DFT results

| Crystal | Case | Theory | Remark | Quadrupole coupling C_Q of ¹¹⁵In [MHz] | Field-gradient asymmetry η |
|---|---|---|---|---|---|
| low-density amorphous InGaZnO4 (4.75 g/cm³) | In atom (with a share of the trapped electrons; neighbours O at 2.16, 2.16, 2.32 and 2.52 Å; nearest metal Ga at 2.70 Å; 1.8 Å from the defect) at an O vacancy (charge 0; the missing O was bonded to 2 In and 1 Ga; nearest metals Ga at 1.6 Å, In at 1.8 Å, In at 2.4 Å, Ga at 3.4 Å and In at 3.6 Å) | r²SCAN | such values missed their lab check, which had only other elements; a learned potential made the glass | 232 | 0.31 |